aqueous species Co(OH)(H2O)5⁺, octahedral, spin multiplicity 4 by B3LYP-D4/C-PCM with no outer waters → d(Co–OH) 1.942 Å, shortest Co–Ow bond distance 2.152 Å, length of the longest cobalt–water bond 2.199 Å